First-principles data

| compound | symmetry | case | functional | remark | result |
|---|---|---|---|---|---|
| α-quartz SiO2 | - | Hg-on-Si substitution, total spin moment of 1 μB in the -1 charge state and 0 μB in the -2 charge state, with a metastable structure in the -1 charge state | r2SCAN | this method missed its lab check | (-/2-) defect level above the top of the valence band 3.09 eV; (-/2-) defect level below the bottom of the conduction band 3.51 eV |
| reaction SiCH3* + H* → CH4* + Si* on Si-terminated TiSi(210) (axes b < c < a) | - | - | r2SCAN+rVV10//rev-vdW-DF2 | the same calculation in rev-vdW-DF2 missed its lab check; a lower path, on which other bonds change too, may exist | E_a relative to separately adsorbed reactants 2.16 eV |
| CH2C(O)CHC(C)O* + O* → CH2C(O)CC(C)O* + OH* on Mo(321) | - | - | optB88-vdW//rev-vdW-DF2 | the same calculation in rev-vdW-DF2 missed its lab check | E_a relative to separately adsorbed reactants 1.73 eV |
| gas-phase NH2 elimination from NbO(NH2)⁻ yielding NbO⁻ | - | - | ωB97M-V//ωB97X-D3(BJ) | not checked against measurements; a ground state's spin is unsure | dissociation energy at 0 K 3.50 eV |
| a-InGaZnO (In:Ga:Zn = 5:1:3) | - | O atom (neighbours Ga at 1.85 Å (which has 4 O), Zn at 1.97 Å (4 O), In at 2.11 Å (5 O), Zn at 2.46 Å (3 O); 3.19 Å from the defect) at an O vacancy (charge 0; the missing O was bonded to 2 In and 2 Zn; nearest metals Zn at 1.7 Å, Zn at 1.8 Å, In at 2.4 Å, In at 2.7 Å and Zn at 2.7 Å) | r2SCAN | not checked against measurements; a learned potential made the glass; with the core hole its sign may differ | initial-state ΔBE(O 1s) vs. the O mean in the defect-free film 0.41 eV; initial-state ΔBE(O 1s) vs. the same atom without the defect -0.24 eV |
| the aqueous cleavage of the Si-Si bond of Si(SiH3)2(OH)-SiH3 (a cluster model of silicon) by HF2⁻ | - | 1 further explicit water, etchant at 1 mol/L, associative path | r2SCAN-D4/SMD//B3LYP-D4 | this method missed its lab check; in ωB97M-V/SMD it lies below a neighboring minimum, so is no barrier from that side; with so few waters the separated reactants lie too high, so the etchant seems too reactive | Gibbs free energy of TS3 (H transfer) relative to the separated reactants at 25 °C 53.9 kJ mol⁻¹ |
| isolated slab with 6 metal-atom layers built from bulk P21/c HfO2 in the (100) orientation | - | each face losing 1 O per 27 Å² and gaining 2 F for every O lost | r2SCAN+rVV10 | not checked against measurements | expansion (+) or contraction (−) of the 1–2 cation layer spacing relative to bulk (numbering starts at the outermost layer, both faces averaged) 1.0 %; expansion (+) or contraction (−) of the 2–3 cation layer spacing relative to bulk (numbering starts at the outermost layer, both faces averaged) 0.1 %; expansion (+) or contraction (−) of the 3–4 cation layer spacing relative to bulk (numbering starts at the outermost layer, both faces averaged) -0.2 % |
| a-Al2O3 with a surface OH coverage of 7.2 per nm² | - | reaction [C5H7O2]* + Mo(NMe2)4 → NMe2* + [C5H7O2]Mo(NMe2)3* (Mo(NMe2)4 = tetrakis(dimethylamido)molybdenum) at a full inhibitor layer of acetylacetone (enol) (bound by Hacac + OH* → C5H7O2* + H2O; 3.6 per nm²), less one molecule per cell,, 10 Pa gas pressure, 1.11 nm² cell | transition-state theory on HSE06-D3(BJ)//r2SCAN+rVV10 | not checked against measurements; a higher saddle may lie on the way; an unconfirmed saddle; one patch of a glass that a learned potential made; the slab has a lower form; with estimated vibrations | log10[k(250 °C)/s⁻¹] for the adsorbed precursor state reacting -17.9 |
| aqueous [TiCl3(H2O)3]⁺ | - | octahedral, singlet | B3LYP-D4/C-PCM with 12 explicit outer waters | - | average titanium–chlorine bond length 2.287 Å; average titanium–water bond length 2.043 Å; number of hydrogen bonds accepted from the solute by outer-shell water molecules 6; number of hydrogen bonds accepted from outer-sphere water molecules 1 |
| β-Si3N4 | - | Ge-on-Si substitution, most stable geometry for each charge state | DD-r2SCAN | not checked against measurements | relaxation volume ΔV_rel of the -2 charge state, Fermi energy at the valence band edge 6.4 Å³; charge-state -2 relaxation volume, Fermi level pinned to the conduction band edge 1.9 Å³; slope of defect formation energy vs. (001) biaxial tensile strain, charge state -2, Fermi level at VBM -253 meV/%; strain sensitivity of the defect formation energy under [100] uniaxial tensile stress, signed minimum over orientations (q = -2, Fermi level at VBM) -172 meV/%; maximum strain derivative of the defect formation energy over orientations, uniaxial tension along [100], charge state -2, Fermi level at the VBM 29 meV/% |
| breaking of the Si-N bond by H2F3⁻(aq) in SiN_x modeled as the cluster Si(NH2)2(OH)-NHSiH3 | - | with 3 extra explicit water molecules and 1 M etchant, via an associative route | PBE0-D3(BJ)/SMD//B3LYP-D4 | this method missed its lab check | relative Gibbs energy of intermediate 3 (adduct, 25 °C, separated reactants = 0) -67.0 kJ mol⁻¹; ΔG of adduct intermediate IM4 with respect to the separate reactants at 25 °C -28.3 kJ mol⁻¹; Gibbs free energy of TS5 (H transfer) relative to the separated reactants at 25 °C -26.5 kJ mol⁻¹; ΔG for forming the fifth intermediate, an adduct, from the separate reactants at 25 °C -32.3 kJ mol⁻¹; free energy of the sixth transition state (Si-N bond breaking) relative to the isolated reactants at 25 °C -20.9 kJ mol⁻¹; ΔG(separated reactants → product complex) at 25 °C -65.6 kJ mol⁻¹ |
| NaTaO3 with the perovskite structure | - | coherent (001) layer, biaxial misfit strain u_m = 0%, Pnma phase | LDA | not checked against measurements | computed band gap 2.81 eV |
| gas-phase dissociative ionization e⁻ + Sn(dmamp)2 → Sn(dmamp)⁺ + dmamp + 2 e⁻ | - | dmamp: 1-dimethylamino-2-methyl-2-propoxo | r2SCAN-D4//ωB97X-D3(BJ) | not checked against measurements | minimum energy thermochemically required for the reaction at 0 K 9.03 eV |
| amorphous InGaZnO4 (cooled at 270 K/ps) | - | In atom (bonded to 5 O; 3.07 Å from the defect) at an O vacancy holding two H (charge +2; as one H on metal and a hydroxyl; the missing O was bonded to 1 In, 1 Ga and 2 Zn; nearest metals Ga at 1.8 Å, Zn at 2.1 Å, In at 2.3 Å, Zn at 2.5 Å and Zn at 3.3 Å) | r2SCAN | such values missed their lab check, which had only other elements; a learned potential made the glass | ¹¹⁵In C_Q -135 MHz; η_Q 0.49 |
| a-InGaO (In:Ga = 1:1) | - | O atom (bonded to 1 In and 2 Ga at 1.87 to 2.24 Å), defect-free, melt-quenched sample 3 | r2SCAN with semicore states | such values missed their lab check; a learned potential made the glass | NQCC C_Q for ¹⁷O 5.58 MHz |
| gas-phase dissociative ionization e⁻ + HfMe → Hf + CH3⁺ + 2 e⁻ | - | - | ωB97M-V//ωB97X-D3(BJ) | not checked against measurements; an atom's spin-orbit lowering may be too small | minimum energy thermochemically required for the reaction at 0 K 12.71 eV |
| contact between two (001) faces of ZrSi2 in the C49 structure with 7.3 oxygen atoms per square nanometer in between | - | stacking from bottom to top, close-packed rows parallel | r2SCAN | an idealized interface; a lower structure may exist | σ_Bader(O) -11.1 e/nm² |
| reaction Al(C2H5)2(EtCp)* → Al(C2H5)2* + (EtCp)* on Al/Co-terminated CoAl(110) | - | - | rev-vdW-DF2 | this method missed its lab check | activation energy from the adsorbed reactant 0.60 eV; transition-state level on the energy profile, with the gas-phase reactant as zero -2.47 eV |
| fourth transition state in the aqueous cleavage of the Si-N bond of Si(NH2)3-N(CH3)SiH3 (a cluster model of SiCN) by water (helped by H3PO4) | - | 3 further explicit waters, etchant at 1 mol/L, associative path; at this point: Si-O forms | ωB97M-V/SMD//B3LYP-D4 | - | Si–N(leaving group) Wiberg bond index 0.80; IAO atomic charge at the Si centre 1.75 e; IAO charge q(N) of the leaving atom -1.02 e; WBI(Si–O, forming) 0.04 |
| a-InGaZnO (In:Ga:Zn = 2:1:1) | - | O atom (neighbours In at 2.05 Å (which has 5 O), In at 2.15 Å (5 O), Zn at 2.20 Å (4 O), In at 2.23 Å (6 O); 2.61 Å from the defect) at interstitial H (charge -1; as H on metal; nearest metals Zn at 1.7 Å, In at 1.9 Å, In at 2.6 Å, Zn at 2.7 Å and In at 3.0 Å) | HSE06 on r2SCAN geometries | such values missed their lab check; a learned potential made the glass; usually not the lowest form at this charge | NQCC C_Q for ¹⁷O 3.63 MHz; η_Q 0.70 |
| gaseous MoO2 | - | - | r2SCAN-D4//ωB97X-D3(BJ) | the singlet is spin-contaminated, so the true gap may be twice this | E(singlet) − E(triplet) 21.7 kJ mol⁻¹ |
| wurtzite AlN | P63mc | Pb on Al's site | DD-RSH-CAM | this method missed its lab check | most positive stable charge 1 e; lowest stable charge state -1 e |
| ZB InP | - | Fe-on-In substitution, charge state -1, 4 unpaired electrons, free-carrier scattering neglected, defect concentration 1 × 10²⁰ cm⁻³ | r2SCAN + T-matrix and Boltzmann transport | this method missed its lab check on dopants that give free carriers; the defect's scattering is probably a little low; leaves out scattering by the defect's spin or reorientation | reduction in lattice thermal conductivity at room temperature 45 %; defect-induced thermal resistivity at room temperature 13 m K/kW |
| clean silicon (001) surface with a 2×1 reconstruction | - | reaction Si2H6(g) → Si2H5* + H* (dissociative adsorption; Si2H5 goes to the Ge atom and H to the Si atom) at neighbouring atoms of two dimers in one row (bare Si and bare Ge), 2.36 nm² supercell | HSE06-D3(BJ)//r2SCAN+rVV10 | not checked against measurements; a state with two lone dangling bonds may have a lower, spin-polarized form | energy of reaction, from isolated reactants to product -2.19 eV |